Task: estimate the HSE06 result for BaCdGa4O8 (Imm2).
Answer: theoretical VBM–CBM gap 4.0 eV

Q: What does HSE06 give for monoclinic N2S3O (Cc, No. 9)?
A: The theoretical VBM–CBM gap is 3.0 eV.

Task: estimate the HSE06 result for La3OsO7 (Cmcm).
Answer: theoretical VBM–CBM gap 2.4 eV

Q: What does HSE06 give for orthorhombic La2OS2 (Ibam, No. 72)?
A: The theoretical VBM–CBM gap is 1.9 eV.

Task: estimate the r²SCAN result for orthorhombic Er9Fe10Ge10 (Immm, No. 71) (remark: 4f levels left out).
Answer: theoretical VBM–CBM gap 0.0 eV

Task: estimate the HSE06 result for orthorhombic CdPuO4 (Cmmm, No. 65).
Answer: theoretical VBM–CBM gap 2.4 eV

Task: estimate the HSE06 result for C13H12BF2N3 (P-1).
Answer: theoretical VBM–CBM gap 2.6 eV

Q: What does HSE06 give for tetragonal CsKPdH2 (I4mm, No. 107)?
A: The theoretical VBM–CBM gap is 1.8 eV.

Q: What does r²SCAN give for tetragonal Zr4TaRu5 (P4/mmm, No. 123)?
A: The theoretical VBM–CBM gap is 0.0 eV.

Task: estimate the HSE06 result for monoclinic RbMoBr6 (C2/c, No. 15).
Answer: theoretical VBM–CBM gap 1.1 eV

Task: estimate the HSE06 result for monoclinic BiP5 (P2_1/m, No. 11).
Answer: theoretical VBM–CBM gap 0.0 eV

Task: estimate the HSE06 result for triclinic Cs2SiO2(OH)2 (P-1, No. 2).
Answer: theoretical VBM–CBM gap 5.6 eV

Q: What does HSE06 give for triclinic CaSc2MoO6 (P1, No. 1)?
A: The theoretical VBM–CBM gap is 2.0 eV.

Task: estimate the HSE06 result for triclinic Sn5O2(PO4)2 (P-1, No. 2).
Answer: theoretical VBM–CBM gap 3.5 eV

Task: estimate the HSE06 result for rhombohedral SrNi(CO3)2 (R-3, No. 148).
Answer: theoretical VBM–CBM gap 5.4 eV

Q: What does r²SCAN give for triclinic Pr2Mo4O15 (P-1, No. 2) (remark: 4f levels left out)?
A: The theoretical VBM–CBM gap is 3.3 eV.

Q: What does HSE06 give for Y6PuO12 (R-3)?
A: The theoretical VBM–CBM gap is 2.8 eV.

Q: What does r²SCAN give for Co2NiZnN (P4/mmm)?
A: The theoretical VBM–CBM gap is 0.0 eV.

Task: estimate the HSE06 result for NiAsO3 (P1).
Answer: theoretical VBM–CBM gap 4.2 eV

Q: What does r2SCAN+rVV10 give for CsTlSiTe3 (C2/m)?
A: The theoretical VBM–CBM gap is 1.4 eV.

Q: What does HSE06 give for rhombohedral K6IrF12 (R-3, No. 148)?
A: The theoretical VBM–CBM gap is 0.0 eV.

Q: What does HSE06 give for monoclinic Ca2MnPtO6 (C2/m, No. 12)?
A: The theoretical VBM–CBM gap is 1.5 eV.

Q: What does r²SCAN give for tetragonal Zr4CuGe (I422, No. 97)?
A: The theoretical VBM–CBM gap is 0.0 eV.

Q: What does HSE06 give for InAl(BO3)2 (R-3)?
A: The theoretical VBM–CBM gap is 6.0 eV.

Task: estimate the r²SCAN result for Ba4Sr2Pd (C2/m).
Answer: theoretical VBM–CBM gap 0.0 eV

Q: What does HSE06 give for hexagonal FeCoAs (P-62m, No. 189)?
A: The theoretical VBM–CBM gap is 0.0 eV.

Task: estimate the HSE06 result for tetragonal LaCeS2F2 (P4mm, No. 99).
Answer: theoretical VBM–CBM gap 2.2 eV

Q: What does r²SCAN give for orthorhombic Yb2In (Pnma, No. 62)?
A: The theoretical VBM–CBM gap is 0.0 eV.

Task: estimate the r²SCAN result for monoclinic Pd2Pt5Zn2 (C2/m, No. 12).
Answer: theoretical VBM–CBM gap 0.0 eV

Task: estimate the HSE06 result for LiCuNp2O2Te2 (P-4m2).
Answer: theoretical VBM–CBM gap 2.4 eV

Task: estimate the HSE06 result for Ca3Pd7P2 (Cmmm).
Answer: theoretical VBM–CBM gap 0.0 eV

Q: What does r²SCAN give for Co5Al3 (Cmmm)?
A: The theoretical VBM–CBM gap is 0.0 eV.